Calculated properties

We ran DFT (r2SCAN) on an In atom (neighbours O at 2.06, 2.08, 2.12, 2.21, 2.34 and 2.44 Å; nearest metal Ga at 3.06 Å; 2.89 Å from the defect) at interstitial H (charge 0; as H on metal; nearest metals Zn at 1.8 Å, In at 2.4 Å, Zn at 2.5 Å, In at 2.9 Å and Ga at 3.2 Å) in amorphous InGaZnO4 of low density (5.53 g/cm³) (remark: a learned potential made the glass; this method's Ga and In couplings were 30 to 70% too small in two measured radicals; the isotropic part lacks core polarization; this form is never the stable one in HSE06) and found that its isotropic hyperfine parameter a for In-115 is -24.6 MHz, its principal ¹¹⁵In hyperfine coupling constant of least magnitude is -23.9 MHz, its ¹¹⁵In hyperfine coupling tensor principal component (intermediate in magnitude) is -24.2 MHz and its principal hyperfine parameter Aii of ¹¹⁵In (largest in magnitude) is -25.8 MHz.